DFT results

Crystal, Theory, Remark, Reaction energy with each species adsorbed separately [eV]
the reaction Al(CH3)2Br* → Al(CH3)Br* + CH3* on Al-terminated Al3Ta(110), r2SCAN+rVV10//rev-vdW-DF2, this method puts whole depositions too far uphill, 0.36